Calculated properties

r2SCAN+rVV10 predicts that C14H9F3N4O [P-1] has an average atomic basin volume of carbon from Bader analysis of 9.4 Å^3, an average atomic basin volume of hydrogen from Bader analysis of 6.0 Å^3, an average atomic basin volume of oxygen from Bader analysis of 17.7 Å^3, an average atomic basin volume of nitrogen from Bader analysis of 13.0 Å^3 and an average atomic basin volume of fluorine from Bader analysis of 14.7 Å^3.
r2SCAN+U predicts that LiMn(CO3)(SO4) [P2_1] has an average atomic basin volume of lithium from Bader analysis of 3.6 Å^3, an average atomic basin volume of manganese from Bader analysis of 8.4 Å^3, an average atomic basin volume of carbon from Bader analysis of 3.4 Å^3, an average atomic basin volume of sulfur from Bader analysis of 3.5 Å^3 and an average atomic basin volume of oxygen from Bader analysis of 16.6 Å^3.
r2SCAN predicts that CuInHfSe3 [Cmcm] has an average atomic basin volume of copper from Bader analysis of 13.3 Å^3, an average atomic basin volume of indium from Bader analysis of 26.8 Å^3, an average atomic basin volume of hafnium from Bader analysis of 13.3 Å^3 and an average atomic basin volume of selenium from Bader analysis of 28.8 Å^3.
r2SCAN gives KIrPtGe2 [I-4m2] an average atomic basin volume of potassium from Bader analysis of 21.1 Å^3, an average atomic basin volume of iridium from Bader analysis of 22.3 Å^3, an average atomic basin volume of platinum from Bader analysis of 22.2 Å^3 and an average atomic basin volume of germanium from Bader analysis of 23.0 Å^3.
r2SCAN gives LiAtO3 [P6_3] an average atomic basin volume of lithium from Bader analysis of 2.9 Å^3, an average atomic basin volume of astatine from Bader analysis of 16.1 Å^3 and an average atomic basin volume of oxygen from Bader analysis of 14.7 Å^3.
r2SCAN predicts that Ca4Ir6O19 [I23] has an average atomic basin volume of calcium from Bader analysis of 13.2 Å^3, an average atomic basin volume of iridium from Bader analysis of 11.0 Å^3 and an average atomic basin volume of oxygen from Bader analysis of 13.3 Å^3.
r2SCAN+U gives Na2BaNpCl8 [P2/m] an average atomic basin volume of sodium from Bader analysis of 10.1 Å^3, an average atomic basin volume of barium from Bader analysis of 28.2 Å^3, an average atomic basin volume of neptunium from Bader analysis of 18.4 Å^3 and an average atomic basin volume of chlorine from Bader analysis of 37.0 Å^3.
r2SCAN+rVV10 gives Cs2B12Br12 [R-3] an average atomic basin volume of cesium from Bader analysis of 39.0 Å^3, an average atomic basin volume of boron from Bader analysis of 6.1 Å^3 and an average atomic basin volume of bromine from Bader analysis of 37.9 Å^3.